m-HfO2, S replacing O adjacent to W replacing Hf, charge +1, spin 1/2, on the O site with 4 Hf at a mean 2.20 Å, about C1 symmetry, nucleus: W with 6 O at 1.86 to 2.37 Å and 1 S at 2.27 Å, part of the defect and with the most spin by r2SCAN on HSE06 geometries (remark: transition-metal guests' couplings missed their lab check; the orbital term is left out, and may be large; the isotropic part lacks core polarization; in a test radical the isotropic part was over 25% off the all-electron value) → dipolar hyperfine constant T(¹⁸³W) (A∥ = A_iso + 2T) 29.9 MHz